{"compound": "O vacancy with added S near the amorphous SiO2/amorphous InGaZnO4 interface", "system": "6.4 Å from interface 1 on the amorphous InGaZnO4 side", "method": "HISS", "remark": "one site in one model; a metastable level in HSE06; the same calculation in HSE06 missed its lab check", "Fermi level above the amorphous InGaZnO4 VBM at which charge states +1 and 0 have equal formation energy [eV]": 1.25}